- β-Ge3N4 (P63/m), under uniaxial strain of -2.25% in the [1-100] direction, other dimensions fixed: DFT (PBEsol) (remark: doubtful) E_strained − E_unstrained 6.039 meV/atom
- Cd6S3SeTe2 (P3m1), under uniaxial strain of +1.5% in the [11-20] direction, other dimensions fixed: Stillinger-Weber (force field) E_strained − E_unstrained 1.650 meV/atom, uniaxial stress (tension positive) 1.264 GPa
- Sc2Ge2Te5 (P-3m1), uniaxial strain ∥ [1-100]: +1%: LDA (VWN) (remark: doubtful: it includes the strain energy of another functional's geometry) E_strained − E_unstrained 3.069 meV/atom
- Ti4N4SO (Cm), shear strain of +2.25% between the [001] and [010] directions: DFT (PBEsol) E_strained − E_unstrained 0.464 meV/atom, shear stress τ 0.398 GPa
- rock salt RbCl, -3% (001) biaxial strain: DFT (PBE) E_strained − E_unstrained 8.612 meV/atom, half-trace of the in-plane stress tensor (compression negative) -1.341 GPa
- Na6MnCl8 (Fm-3m), uniaxial strain ∥ [110]: +1.5%: MACE-MPA-0 (machine-learned potential) E_strained − E_unstrained 0.467 meV/atom, uniaxial stress (tension positive) 0.407 GPa
- MgCuZn4O6 (P3m1), +3% equibiaxial strain in (0001), other strain components zero: DFT (PBE) E_strained − E_unstrained 18.48 meV/atom, half-trace of the in-plane stress tensor (compression negative) 7.733 GPa
- Sn3Sb2 (Pn-3m), -1% (001) biaxial strain: PET-OMat-S (machine-learned potential) E_strained − E_unstrained 0.644 meV/atom, half-trace of the in-plane stress tensor (compression negative) -0.245 GPa